When the initial uptake of HfCl4 after the inhibitor pyridine (100 Pa; a full layer wherever it stays) on bare TiN(100) versus amorphous SiO₂ with 4.1 OH per nm² (precursor at 10 Pa) is calculated with transition-state theory on rev-vdW-DF2//r²SCAN+rVV10 (no better than guessing on published processes) (remark: this method missed its lab check on sticking probabilities; first steps on ideal surfaces, not a film's selectivity; one patch of a glass that a learned potential made; the limits are for a further step that takes 1 s or no time; the slab has a lower form; this approach missed its lab check on selectivity; uptake on TiN(100) is rough), the lower limit of lg(r_TiN(100)/r_SiO₂) at 250 °C is -20.6, the lower limit of lg(r_TiN(100)/r_SiO₂) at 350 °C is -19.4, the upper bound of the log10 uptake-rate ratio of TiN(100) to SiO₂ at 250 °C is -19.3 and the upper bound of the log10 uptake-rate ratio of TiN(100) to SiO₂ at 350 °C is -16.1.